First-principles data

DFT (PBEsol) predicts that B2 YRh (space group Pm-3m) (r2SCAN structure) has a mean Fermi velocity vF of 5.79 ×10⁵ m/s.
r²SCAN with spin–orbit coupling predicts that CaPtAl (space group Pnma) (r2SCAN structure, axes b < a < c) has a mean Fermi velocity vF of 4.86 ×10⁵ m/s.
r2SCAN meta-GGA predicts that TiP-type ZrAs (crystal structure from r2SCAN) has a mean Fermi velocity vF of 4.82 ×10⁵ m/s.
DFT (PBEsol) gives ThCr2Si2-type Pd2LaAs2 (crystal structure from r2SCAN) a mean Fermi velocity vF of 6.28 ×10⁵ m/s.
r²SCAN with spin–orbit coupling predicts that orthorhombic Re3B (space group Cmcm) (geometry optimized at the r²SCAN level, axis convention a < c < b) has a mean Fermi velocity vF of 4.69 ×10⁵ m/s.
HSE06 hybrid DFT gives spinel Zr2CuS4 (crystal structure from r2SCAN) a mean Fermi velocity vF of 5.31 ×10⁵ m/s.
DFT (PBEsol) predicts that HfPtSi (space group Pnma) (r2SCAN structure, axes b < a < c) has a mean Fermi velocity vF of 3.41 ×10⁵ m/s.
r²SCAN with spin–orbit coupling gives orthorhombic RuYSi (space group Pnma) (r2SCAN-optimized geometry with lattice parameters b < a < c) a mean Fermi velocity vF of 2.87 ×10⁵ m/s.
HSE06 hybrid DFT predicts that Pt3Al (space group P4/mbm) (r2SCAN structure) has a mean Fermi velocity vF of 5.15 ×10⁵ m/s.
HSE06 hybrid DFT predicts that MoZn7 (space group Fm-3m) (r2SCAN structure) has a mean Fermi velocity vF of 7.79 ×10⁵ m/s.
HSE06 hybrid DFT gives Cu3Au-type Cu3Pt (crystal structure from r2SCAN) a mean Fermi velocity vF of 11.0 ×10⁵ m/s.
r2SCAN meta-GGA gives cubic Pb3Na (space group Pm-3m) (crystal structure from r2SCAN) a mean Fermi velocity vF of 10.9 ×10⁵ m/s.
r²SCAN with spin–orbit coupling predicts that orthorhombic NiZrSb (space group Pnma) (r2SCAN-optimized geometry with lattice parameters b < a < c) has a mean Fermi velocity vF of 3.41 ×10⁵ m/s.
HSE06 hybrid DFT gives B2 BePd (crystal structure from r2SCAN) (remark: the lattice has imaginary phonons at 295 K in one or more functionals) a mean Fermi velocity vF of 10.0 ×10⁵ m/s.
r²SCAN with spin–orbit coupling gives Nb5N6 (space group P63/mcm) (r2SCAN structure) a mean Fermi velocity vF of 2.88 ×10⁵ m/s.
HSE06 hybrid DFT gives orthorhombic Ru3Y2Ge5 (space group Ibam) (r2SCAN-optimized geometry with lattice parameters c < a < b) (remark: this method found a gap on its coarse mesh, which may be false) a mean Fermi velocity vF of 4.62 ×10⁵ m/s.
r²SCAN with spin–orbit coupling predicts that monoclinic Sn8Ba3Li4 (space group C2/m) (r2SCAN-optimized geometry with lattice parameters b < c < a) has a mean Fermi velocity vF of 4.64 ×10⁵ m/s.
r2SCAN meta-GGA predicts that hexagonal Pt2B (space group P63/mmc) (crystal structure from r2SCAN) (remark: the lattice has imaginary phonons at 295 K in one or more functionals) has a mean Fermi velocity vF of 6.27 ×10⁵ m/s.
HSE06 hybrid DFT gives monoclinic TaTe2 (space group C2/m) (r2SCAN-optimized geometry with lattice parameters b < c < a) (remark: without dispersion, so weakly bound layers or chains may lie too far apart) a mean Fermi velocity vF of 4.59 ×10⁵ m/s.
r²SCAN with spin–orbit coupling predicts that orthorhombic BiBa2Sb2 (space group Immm) (relaxed using the r2SCAN functional, a the shortest axis and c the longest) (remark: without dispersion, so weakly bound layers or chains may lie too far apart) has a mean Fermi velocity vF of 7.39 ×10⁵ m/s.
r²SCAN with spin–orbit coupling gives 3R-Ta2CS2 (crystal structure from r2SCAN) (remark: without dispersion, so weakly bound layers or chains may lie too far apart) a mean Fermi velocity vF of 6.54 ×10⁵ m/s.
LAK predicts that YPtSi (space group Pnma) (r2SCAN structure, axes b < a < c) has a mean Fermi velocity vF of 5.96 ×10⁵ m/s.
HSE06 hybrid DFT predicts that Chevrel phase Mo6InS8 (crystal structure from r2SCAN) has a mean Fermi velocity vF of 2.29 ×10⁵ m/s.
DFT (PBEsol) gives LaPt2B2C (space group I4/mmm) (r2SCAN structure) a mean Fermi velocity vF of 5.93 ×10⁵ m/s.